| compound | space group | experiment | functional | result |
|---|---|---|---|---|
| La₂AlVO₆ | P2₁/c, #14 | - | r2SCAN + spin-orbit coupling | magnetic anisotropy constant 0.0001 MJ/m³; magnetic anisotropy energy 0.00 meV per magnetic atom |
| MnNi₃ | C2/m, #12 | MnNi3 (L1_2, Pm-3m): magnetic anisotropy constant = 0.03 MJ/m³ | r2SCAN + spin-orbit coupling | magnetic anisotropy constant 0.41 MJ/m³; magnetic anisotropy energy 0.029 meV per magnetic atom; magnetic anisotropy field 0.69 T; magnetic hardness parameter 0.48; bound on the energy product 436 kJ/m³ |
| Cs2NaCrH6 | P-3m1 | - | r2SCAN + spin-orbit coupling | magnetic anisotropy constant 0.0030 MJ/m³; magnetic anisotropy energy 0.0036 meV per magnetic atom |
| FeNi₁₅Ge₄ | P4/mmm, #123 | - | r2SCAN + spin-orbit coupling | magnetic anisotropy constant -0.15 MJ/m³; magnetic anisotropy energy -0.035 meV per magnetic atom |
| MgMn₂Au₉ | P4/mmm, #123 | - | r2SCAN + spin-orbit coupling | magnetic anisotropy constant 0.022 MJ/m³; magnetic anisotropy energy 0.014 meV per magnetic atom |
| Co2TiIn | P4/mmm | - | r2SCAN + spin-orbit coupling | magnetic anisotropy constant -0.88 MJ/m³; magnetic anisotropy energy -0.16 meV per magnetic atom |
| Fe₃Co | P4/nmm, #129 | - | r2SCAN + spin-orbit coupling | magnetic anisotropy constant -0.0066 MJ/m³; magnetic anisotropy energy -0.0005 meV per magnetic atom |
| CaMnSiO₄ | Cmcm, #63 | - | r2SCAN + spin-orbit coupling | magnetic anisotropy constant 0.023 MJ/m³; magnetic anisotropy energy 0.013 meV per magnetic atom |
| Fe5As | C2/m | - | r2SCAN + spin-orbit coupling | magnetic anisotropy constant 0.026 MJ/m³; magnetic anisotropy energy 0.0024 meV per magnetic atom |
| Fe₆ZnGe | P-6m2, #187 | - | r2SCAN + spin-orbit coupling | magnetic anisotropy constant -1.04 MJ/m³; magnetic anisotropy energy -0.11 meV per magnetic atom |
| TaCoIrPt | Pmmm, #47 | - | r2SCAN + spin-orbit coupling | magnetic anisotropy constant 3.09 MJ/m³; magnetic anisotropy energy 1.1 meV per magnetic atom |
| VFe5Al2 | I4/mmm | - | r2SCAN + spin-orbit coupling | magnetic anisotropy constant -0.017 MJ/m³; magnetic anisotropy energy -0.0017 meV per magnetic atom |
| Ni₂Zn | C2/m, #12 | - | r2SCAN + spin-orbit coupling | magnetic anisotropy constant 0.10 MJ/m³; magnetic anisotropy energy 0.021 meV per magnetic atom; magnetic anisotropy field 1.2 T; magnetic hardness parameter 1.69; bound on the energy product 9 kJ/m³ |
| Fe2CoP | I-4 | - | r2SCAN + spin-orbit coupling | magnetic anisotropy constant -0.28 MJ/m³; magnetic anisotropy energy -0.026 meV per magnetic atom |
| Ni₄Pd₂Pt | Cmmm, #65 | - | r2SCAN + spin-orbit coupling | magnetic anisotropy constant 0.0062 MJ/m³; magnetic anisotropy energy 0.0009 meV per magnetic atom |
| Y₃Co₂Pt | P4/mmm, #123 | - | r2SCAN + spin-orbit coupling | magnetic anisotropy constant 0.065 MJ/m³; magnetic anisotropy energy 0.024 meV per magnetic atom |
| Mn₂Pd₈Al | C2/m, #12 | - | r2SCAN + spin-orbit coupling | magnetic anisotropy constant 0.054 MJ/m³; magnetic anisotropy energy 0.027 meV per magnetic atom |
| CsMnIn₂Cl₅ | I4/mcm, #140 | - | r2SCAN + spin-orbit coupling | magnetic anisotropy constant 0.0014 MJ/m³; magnetic anisotropy energy 0.0023 meV per magnetic atom |
| Ba₂CrSnO₆ | I4/mmm, #139 | - | r2SCAN + spin-orbit coupling | magnetic anisotropy constant -0.19 MJ/m³; magnetic anisotropy energy -0.16 meV per magnetic atom |
| Ni₄Pt₄Cu | I4/mmm, #139 | - | r2SCAN + spin-orbit coupling | magnetic anisotropy constant -7.36 MJ/m³; magnetic anisotropy energy -1.4 meV per magnetic atom |
| MoMnP | Pnma, #62 | - | r2SCAN + spin-orbit coupling | magnetic anisotropy constant 0.43 MJ/m³; magnetic anisotropy energy 0.10 meV per magnetic atom |
| Fr₂TlVF₆ | R-3m, #166 | - | r2SCAN + spin-orbit coupling | magnetic anisotropy constant -0.084 MJ/m³; magnetic anisotropy energy -0.11 meV per magnetic atom |
| FePd₄CuGa₂ | P4/mmm, #123 | - | r2SCAN + spin-orbit coupling | magnetic anisotropy constant -0.032 MJ/m³; magnetic anisotropy energy -0.022 meV per magnetic atom |
| MoI3 | P63/mcm | - | r2SCAN + spin-orbit coupling | magnetic anisotropy constant -0.17 MJ/m³; magnetic anisotropy energy -0.16 meV per magnetic atom |
| SrFeF₅ | C2/c, #15 | - | r2SCAN + spin-orbit coupling | magnetic anisotropy constant 0.068 MJ/m³; magnetic anisotropy energy 0.047 meV per magnetic atom |
| Tl₂RuBr₂Cl₄ | C2/m, #12 | - | r2SCAN + spin-orbit coupling | magnetic anisotropy constant 0.97 MJ/m³; magnetic anisotropy energy 1.5 meV per magnetic atom |
| ZnRuSbO6 | P42nm | - | r2SCAN + spin-orbit coupling | magnetic anisotropy constant -1.90 MJ/m³; magnetic anisotropy energy -1.2 meV per magnetic atom |
| MoCrB₃ | Cmcm, #63 | - | r2SCAN + spin-orbit coupling | magnetic anisotropy constant 0.15 MJ/m³; magnetic anisotropy energy 0.040 meV per magnetic atom |
| Fe₄Pd₅Pt₄ | I4/m, #87 | - | r2SCAN + spin-orbit coupling | magnetic anisotropy constant 1.21 MJ/m³; magnetic anisotropy energy 0.35 meV per magnetic atom; magnetic anisotropy field 2.9 T; magnetic hardness parameter 1.17; bound on the energy product 223 kJ/m³ |
| NaLaEuF₆ | P3, #143 | - | r2SCAN + spin-orbit coupling | magnetic anisotropy constant -0.15 MJ/m³; magnetic anisotropy energy -0.12 meV per magnetic atom |
| VS₂ | P6₃mc, #186 | - | r2SCAN + spin-orbit coupling | magnetic anisotropy constant -0.38 MJ/m³; magnetic anisotropy energy -0.13 meV per magnetic atom |
| Fe₂ZnGa | P4/mmm, #123 | - | r2SCAN + spin-orbit coupling | magnetic anisotropy constant -0.66 MJ/m³; magnetic anisotropy energy -0.10 meV per magnetic atom |